Computed values

r2SCAN+rVV10 gives Ca single atom + V_Te(top) in free-standing 1H-MoTe2 monolayer (as adsorbed, incident from above) a net Bader charge of Ca of 1.40 e, a site-projected moment of Ca (Hirshfeld scheme) of 0.15 μB, a net spin magnetization of 2 μB and a closest Ca–Mo distance of 3.14 Å.
r²SCAN gives the Ca_Al–Ge_Al center in w-aluminium nitride (charge 0, atom: Ca with 4 N at 2.18 to 2.24 Å, part of the defect) a Ca Bader charge q (ground state) of 1.40 e.
r²SCAN gives vacancy-assisted Ca migration in titanium disilicide (Fddd, #70) (replacing silicon, with a silicon-site vacancy as its partner, axes labelled in order of increasing length a, b, c) a QTAIM (Bader) net atomic charge of Ca at the saddle point of 1.05 e, a magnetic moment of Ca at the transition state of 0 μB, a saddle-point relaxation volume of 15.9 Å^3, a shortest Ca-Ti interatomic distance at the saddle point of 2.69 Å and a shortest Ca-Si interatomic distance at the saddle point of 2.75 Å.